Sr2Ge (001) covered by SrSn (111) by r2SCAN+rVV10 → shortest distance across 2.82 Å, interface dipole 1.16 eV
Bi (0001) on top of RbHoS2 (10-14) by r2SCAN+rVV10 with HSE06 band edges (remark: this method failed a lab check: a barrier's change between two metals on one substrate; 4f levels left out) → electron barrier 1.63 eV, hole barrier 1.53 eV
Cu2CdSiTe4 (001) covered by TlBr (100) by r2SCAN+rVV10 → work of separation 0.23 J/m², shortest distance across 2.80 Å, interface dipole -0.26 eV
Al0.5625Ga0.4375As0.6875P0.3125/Ge on Ge(110) by HSE06 with spin–orbit coupling → hole barrier from the first layer into the second -1.044 eV, calculated first layer's gap 1.967 eV, calculated second layer's gap 0.716 eV
Mg2Ge (110) covered by CuSe2 (010) by r2SCAN+rVV10 → shortest distance across 2.50 Å, interface dipole 1.05 eV
Rh (111) bonded to Li3PO4 (010) by r2SCAN+rVV10 (remark: this method failed a lab check: a work of adhesion's change between two substrates) → work of separation 0.81 J/m², work of adhesion (at most twice the metal's surface energy) 0.81 J/m², contact angle 134 degrees
CuAlSe2 (110) on top of CuBr (110) by HSE (remark: this method missed its lab check) → valence offset (film less substrate) -0.03 eV, conduction offset (film less substrate) 0.10 eV
Ga0.4375Al0.5625P/AlP interface, coherently strained to (001)-oriented AlP by HSE06 with spin–orbit coupling → electron barrier from the first layer into the second -0.238 eV, hole barrier from the first layer into the second 0.274 eV, calculated first layer's gap 2.214 eV, calculated second layer's gap 2.250 eV
Mg4Ta2O9 (0001) covered by FeNi (101) by r2SCAN+rVV10 → shortest distance across 2.39 Å, interface dipole 2.30 eV
Ca(111) on ZrN(110) (rock salt structure) by r2SCAN+rVV10 → work of separation 2.43 J/m², work of adhesion (at most twice the metal's surface energy) 1.12 J/m², contact angle 0 degrees, spacing 2.04 Å
MoSSe/PdS2 heterobilayer by r2SCAN+rVV10 → binding energy 16.80 meV/Å², spacing 3.322 Å, interface dipole 0.007 eV
BaSrTi2O6 (110) [perovskite (100)] covered by Ca4P2O (110) by r2SCAN+rVV10 → work of separation 1.49 J/m², shortest distance across 1.86 Å, interface dipole -1.88 eV
NbIr (101) on top of MgMoN2 (0001) by r2SCAN+rVV10 with HSE06 band edges (remark: this method failed a lab check: a barrier's change between two metals on one substrate) → electron barrier 1.48 eV, hole barrier -0.20 eV
SrSnO3/LaScO3 interface, coherently strained to (001)-oriented Sr0.5Pb0.5ZrO3 by a dielectric-dependent hybrid with spin–orbit coupling → hole barrier from the first layer into the second -0.565 eV, calculated first layer's gap 3.970 eV, calculated second layer's gap 6.066 eV
GaN covered by a-Sc0.8Pr0.2O1.5 by dielectric-dependent PBE0 (remark: a learned potential made the glass; 4f levels left out) → calculated insulator gap 5.709 eV
MoSe2 (0001) covered by ScB12 (111) by r2SCAN+rVV10 → shortest distance across 2.08 Å, interface dipole 0.26 eV